Simulation summary

With r2SCAN ΔSCF, we obtain for a Ga atom (neighbours O at 1.83, 1.86 and 1.87 Å; H at 1.60 Å; nearest metal In at 3.25 Å; 1.6 Å from the defect) at an O vacancy holding one H (charge -1; as H on metal; the missing O was bonded to 2 In, 1 Ga and 1 Zn; nearest metals Zn at 1.8 Å, In at 1.8 Å, Ga at 1.9 Å, In at 2.7 Å and Ga at 3.3 Å) in amorphous InGaZnO4 (cooled at 270 K/ps) (remark: not checked against measurements; a learned potential made the glass; it may ionize in a larger cell; metals trap two of the electrons, and in HSE06 such forms are almost never as stable as charge +1; includes a lasting rearrangement of the glass; without the cell's charged background, about 0.2 eV higher per unit of positive charge) a Ga 2p core-level shift (CLS) from the mean Ga binding energy in the pristine film of 0.03 eV.
Calculations on an O vacancy (V_O) in β-Ga2O3 (charge 0, on the O site with 3 Ga at 1.84 to 1.94 Å, atom: Ga with 5 O at 1.90 to 2.03 Å, 2.1 Å from the defect) with PBEsol ΔSCF on r2SCAN geometries (remark: such values missed their lab check, which had only other elements) yield a ΔEB(Ga 2p) relative to the same site in the perfect lattice of 0.29 eV and a Ga 2p BE shift referenced to the mean over Ga sites in the pristine host of 0.22 eV.